First-principles data

ordered Na0.5Li0.5VS2 in P-3m1
functional: r²SCAN
E_f: -1.29 eV/atom

ordered Hg0.25Cd0.75Se0.25Te0.75 in P3m1
functional: PBEsol
E_f: -0.35 eV/atom

C4 Si1 Ta1 Ti2 in P3m1
functional: r²SCAN+rVV10
E_f: -0.23 eV/atom

Mg1 Sc1 Zr2 in P4mm
functional: RPA@r²SCAN
E_f: 0.00 eV/atom

Ag2 Ca1 Se4 Si1 in I-42m
functional: SevenNet-0 (machine-learned potential)
E_f: -0.70 eV/atom

Ge2 Ir1 La1 Mg1 in I-4m2
functional: LDA
E_f: -0.70 eV/atom

N4 Sc2 Zn1 Zr1 in I-4
functional: vdW-DF3-opt1
E_f: -1.45 eV/atom

Al1 Y1 Zr2 in P4/mmm
functional: r²SCAN
E_f: -0.19 eV/atom

Mo2 Ta1 in Cmcm
functional: PBEsol
E_f: -0.16 eV/atom

ordered Rb1.5K0.5Se in P-4m2
functional: PBEsol
E_f: -1.06 eV/atom

As1 Au1 S1 in Pnma
functional: PET-OMAD-S (machine-learned potential)
E_f: 0.07 eV/atom

Cd2 In1 Na1 Se4 in I-42m
functional: r²SCAN
E_f: -0.87 eV/atom

Cu3 Ni1 in Fm-3m
functional: LDA
E_f: 0.04 eV/atom

Be1 Mg4 Se2 Te3 in Imm2
functional: HSE06
E_f: -1.04 eV/atom

Cu1 In1 Mg1 in F-43m
functional: LAK
E_f: -0.05 eV/atom

Rh1 Ta4 in I4/m
functional: rev-vdW-DF2
E_f: -0.24 eV/atom